First-principles data

With r2SCAN+rVV10, we obtain for La7HgBr12 (R-3) an electron effective mass for density of states calculations of 2.8 m_e, an effective density of states in the conduction band at room temperature of 1.2e+20 cm^-3, a splitting between the lowest CB and the next like-spin CB of 0.26 eV, a hole effective mass of 0.45 m_e, a mh* (DOS) of 2.9 m_e and an effective density of states in the valence band at room temperature of 1.2e+20 cm^-3. Calculations on sulvanite-type copper tantalum selenide with r²SCAN yield an electron effective mass for density of states calculations of 2.7 m_e, an effective density of states in the conduction band at room temperature of 1.1e+20 cm^-3, a splitting between the lowest and second-lowest conduction bands of 0.47 eV, a hole effective mass of 0.83 m_e, a mh* (DOS) of 1.9 m_e and an effective density of states in the valence band at room temperature of 6.4e+19 cm^-3. With r²SCAN, we obtain for Na6O(PO4)Br (F-43m) an electron effective mass for density of states calculations of 0.44 m_e, an effective density of states in the conduction band at room temperature of 7.4e+18 cm^-3, a splitting between the lowest and second-lowest conduction bands of 2.88 eV, a mh* (DOS) of 50 m_e, an effective density of states in the valence band at room temperature of 8.9e+21 cm^-3 and an energy offset between the first and second valence bands of 0.00 eV. With r²SCAN, we obtain for Ra2YRuO6 (Fm-3m) an electron effective mass for density of states calculations of 1.3 m_e, an effective density of states in the conduction band at room temperature of 3.6e+19 cm^-3, a splitting between the lowest CB and the next like-spin CB of 0.48 eV, a hole effective mass of 3.2 m_e, a mh* (DOS) of 3.8 m_e and an effective density of states in the valence band at room temperature of 1.9e+20 cm^-3. With r2SCAN+rVV10, we obtain for C3H12BiCl3N6S3 (Cc) an electron effective mass for density of states calculations of 2.9 m_e, an effective density of states in the conduction band at room temperature of 1.2e+20 cm^-3, a splitting between the lowest and second-lowest conduction bands of 0.04 eV, a hole effective mass of 5.7 m_e, a mh* (DOS) of 8.0 m_e and an effective density of states in the valence band at room temperature of 5.7e+20 cm^-3. With r2SCAN+rVV10, we obtain for NaAgSrBr4 (Imma) an electron effective mass for density of states calculations of 0.34 m_e, an effective density of states in the conduction band at room temperature of 4.9e+18 cm^-3, a splitting between the lowest and second-lowest conduction bands of 1.06 eV, a hole effective mass of 2.4 m_e, a mh* (DOS) of 2.5 m_e and an effective density of states in the valence band at room temperature of 9.7e+19 cm^-3. Calculations on monoclinic cadmium orthotellurate with r²SCAN yield an electron effective mass for density of states calculations of 0.21 m_e, an effective density of states in the conduction band at room temperature of 2.5e+18 cm^-3, a splitting between the lowest and second-lowest conduction bands of 3.10 eV, a hole effective mass of 3.2 m_e, a mh* (DOS) of 6.4 m_e and an effective density of states in the valence band at room temperature of 4e+20 cm^-3. With r²SCAN, we obtain for TlAlGeO4 (P31c) an electron effective mass for density of states calculations of 1.7 m_e, an effective density of states in the conduction band at room temperature of 5.4e+19 cm^-3, a splitting between the lowest and second-lowest conduction bands of 1.02 eV, a hole effective mass of 2.5 m_e, a mh* (DOS) of 4.6 m_e and an effective density of states in the valence band at room temperature of 2.5e+20 cm^-3. With r2SCAN+rVV10, we obtain for Tl2CeBiS4 (P2/m) an electron effective mass for density of states calculations of 0.64 m_e, an effective density of states in the conduction band at room temperature of 1.3e+19 cm^-3, a splitting between the lowest CB and the next like-spin CB of 0.23 eV, a mh* (DOS) of 25 m_e, an effective density of states in the valence band at room temperature of 3.1e+21 cm^-3 and an energy separation to the next valence band of the same spin of 1.06 eV. Calculations on K2LiGaSb2 (Ibam) with r2SCAN+rVV10 yield an electron effective mass for density of states calculations of 1.1 m_e, an effective density of states in the conduction band at room temperature of 2.7e+19 cm^-3, a splitting between the lowest and second-lowest conduction bands of 1.30 eV, a hole effective mass of 0.69 m_e, a mh* (DOS) of 1.6 m_e and an effective density of states in the valence band at room temperature of 5.1e+19 cm^-3. Calculations on CsCl-type SrTe (Pm-3m) with r2SCAN+rVV10 yield an electron effective mass for density of states calculations of 0.79 m_e, an effective density of states in the conduction band at room temperature of 1.8e+19 cm^-3, a splitting between the lowest and second-lowest conduction bands of 2.51 eV, a hole effective mass of 0.30 m_e, a mh* (DOS) of 0.81 m_e and an effective density of states in the valence band at room temperature of 1.8e+19 cm^-3. Calculations on AgAl2OCl5 (Pbca) with r²SCAN yield an electron effective mass for density of states calculations of 0.50 m_e, an effective density of states in the conduction band at room temperature of 8.9e+18 cm^-3, a splitting between the lowest and second-lowest conduction bands of 0.64 eV, a hole effective mass of 4.9 m_e, a mh* (DOS) of 7.0 m_e and an effective density of states in the valence band at room temperature of 4.6e+20 cm^-3. With r2SCAN+rVV10, we obtain for LiUBr2Cl4 (C2) an electron effective mass for density of states calculations of 26 m_e, an effective density of states in the conduction band at room temperature of 3.4e+21 cm^-3, a splitting between the lowest CB and the next like-spin CB of 0.00 eV, a mh* (DOS) of 26 m_e, an effective density of states in the valence band at room temperature of 3.4e+21 cm^-3 and an energy separation to the next valence band of the same spin of 0.34 eV. Calculations on K4Cu2SbAs (Amm2) with r2SCAN+rVV10 yield an electron effective mass for density of states calculations of 0.48 m_e, an effective density of states in the conduction band at room temperature of 8.4e+18 cm^-3, a splitting between the lowest and second-lowest conduction bands of 0.37 eV, a hole effective mass of 1.4 m_e, a mh* (DOS) of 3.2 m_e and an effective density of states in the valence band at room temperature of 1.4e+20 cm^-3. With r2SCAN+rVV10, we obtain for CsBaVS4 (Pnma) an electron effective mass for density of states calculations of 4.6 m_e, an effective density of states in the conduction band at room temperature of 2.5e+20 cm^-3, a splitting between the lowest and second-lowest conduction bands of 0.00 eV, a hole effective mass of 1.3 m_e, a mh* (DOS) of 2.9 m_e and an effective density of states in the valence band at room temperature of 1.3e+20 cm^-3. Calculations on BiPaSi2O8 (I-4m2) with r²SCAN yield an electron effective mass for density of states calculations of 23 m_e, an effective density of states in the conduction band at room temperature of 2.8e+21 cm^-3, a splitting between the lowest and second-lowest conduction bands of 0.03 eV, a hole effective mass of 0.75 m_e, a mh* (DOS) of 1.7 m_e and an effective density of states in the valence band at room temperature of 5.4e+19 cm^-3.